Relaxed structures from a DFT study of an ordered monolayer of the carboxylic acid C13H26O2 (R-COOH → RCOO* + ½ H2, R = dodecyl) on bare W(110)

They can include metastable forms, forms that only their symmetry keeps from distorting, and reference structures, such as a clean host or a free molecule. Many lattices were held, and may come from another functional. Learned potentials proposed many of the starting structures, and made any amorphous part.

A slab (13 C, 25 H, 2 O and 12 W atoms), relaxed in rev-vdW-DF2 with the first 6 atoms held:
52
Lattice="0.9126 5.1624 0 -3.6504 2.5812 0 0 0 42" pbc="T T F"
W -1.825 1.291 1
W -2.738 3.872 1
W 0 3.872 1
W 0 0 3.235
W -0.913 2.581 3.235
W -1.825 5.162 3.235
W -1.825 1.29 5.507
W -2.749 3.863 5.484
W 0.012 3.883 5.471
W -1.808 5.151 7.621
W -0.965 2.615 7.658
W 0.878 5.128 7.824
O -0.669 1.367 9.408
O -2.099 6.319 9.387
C -1.898 1.964 9.665
H -0.79 4.353 10.876
C -2.026 2.582 11.036
H -2.977 3.137 11.059
H 0.072 2.93 11.466
C -0.89 3.468 11.532
H -2.151 1.723 11.729
C -1.161 3.898 12.977
H -2.116 4.459 13.017
H 0.109 5.658 13.025
H -1.327 2.993 13.596
C -0.056 4.736 13.617
H -2.751 6.76 13.575
C -0.36 5.109 15.069
H -1.322 5.657 15.115
H -0.029 1.718 15.151
C -0.179 0.785 15.73
H -2.866 2.823 15.674
H -0.518 4.182 15.657
C -0.482 1.133 17.187
H -1.448 1.671 17.244
H -2.9 5.494 17.281
H -2.075 4.019 17.792
H 0.285 5.36 17.764
C -3.043 4.555 17.853
C 0.304 2.309 19.314
H -0.663 2.846 19.374
H -2.12 6.672 19.422
H 0.159 1.369 19.881
H -1.29 5.196 19.919
C -2.259 5.728 19.986
H 0.123 4 21.515
C -2.557 6.055 21.451
H -2.234 2.688 21.564
H -2.688 5.113 22.016
H -1.411 1.211 22.105
C -2.379 1.739 22.107
H -2.625 1.984 23.152

A slab (26 C, 50 H, 4 O and 28 W atoms), relaxed in rev-vdW-DF2 with the first 14 atoms held:
108
Lattice="4.563 10.3248 0 -3.6504 2.5812 0 0 0 42" pbc="T T F"
W -1.825 1.291 1
W -2.738 3.872 1
W 0 3.872 1
W -0.913 6.453 1
W 1.825 6.453 1
W 0.913 9.034 1
W 3.65 9.034 1
W 0 0 3.235
W -0.913 2.581 3.235
W -1.825 5.162 3.235
W 0.913 5.162 3.235
W 0 7.744 3.235
W 2.738 7.744 3.235
W 1.825 10.325 3.235
W -2.739 3.862 5.443
W -1.82 1.293 5.464
W 0.005 3.871 5.517
W 1.813 6.446 5.497
W -0.909 6.451 5.524
W 3.643 9.033 5.492
W 0.92 9.051 5.486
W 0.013 0.039 7.591
W -0.934 2.544 7.618
W 0.03 7.745 7.643
W -1.876 5.11 7.716
W 2.699 7.797 7.716
W 0.948 5.19 7.823
W 1.845 10.365 7.756
O -0.529 5.281 9.413
O -1.209 7.528 9.413
C -1.56 6.19 9.656
O 2.953 7.644 9.799
O 1.54 10.399 9.818
C 0.424 10.14 10.403
H -2.359 3.83 10.693
H 0.335 3.757 10.836
C 1.369 3.408 10.972
C -2.264 4.559 11.521
H 0.988 8.59 11.619
H -1.818 6.673 11.708
H 2.054 6.496 11.802
C 0.501 9.571 11.788
H -0.703 1.704 11.994
H -1.288 4.365 12.001
H 1.229 10.158 12.373
C 0.264 1.736 12.533
C 2.834 6.779 12.532
H -3.05 2.183 12.65
H 2.508 7.721 13.007
H -0.321 7.339 13.088
H 0.198 2.594 13.231
C -3.199 3.035 13.343
H 0.86 5.186 13.616
C -0.682 8.261 13.586
H 2.936 10.302 13.674
H -2.263 3.112 13.932
C 1.679 5.366 14.342
H 0.11 8.531 14.312
C 3.845 10.478 14.28
H -1.537 5.852 14.645
H 0.701 10.975 14.603
H -0.936 1.049 14.894
H 1.369 6.246 14.936
C 4.074 9.281 15.204
C 1.822 4.148 15.255
H -0.282 3.642 15.364
H 1.996 8.73 15.397
H 1.294 12.065 15.858
H -0.986 6.898 15.956
C 0.566 3.813 16.057
C 2.855 8.947 16.063
H -2.624 4.298 16.337
H -0.275 9.457 16.429
H 2.561 9.839 16.649
H 0.279 4.686 16.674
C 0.745 2.59 16.957
C 3.06 7.764 17.01
H -1.344 2.044 17.116
H 0.976 7.205 17.124
H -2.047 5.345 17.635
H 0.248 10.567 17.699
C -0.488 2.246 17.792
C 1.81 7.421 17.821
H 0.023 0.167 18.111
H 2.33 5.351 18.19
H -0.782 3.126 18.395
H 1.494 8.309 18.4
C -0.277 1.046 18.715
H -0.09 5.662 18.819
C 1.991 6.233 18.767
H 2.203 10.81 18.874
H -3.074 3.833 19.391
C 0.721 5.875 19.541
H 2.805 6.456 19.485
C 3.056 11.016 19.55
H 1.213 3.782 19.925
H 3.581 8.944 19.861
H 0.387 6.756 20.118
H -1.806 1.569 20.154
C 0.896 4.681 20.479
C 3.269 9.812 20.469
H 1.18 9.203 20.628
H -0.042 4.439 21.004
H 1.664 4.887 21.243
H 4.115 10.023 21.15
C 2.032 9.444 21.287
H 2.216 8.568 21.928
H 1.719 10.278 21.937
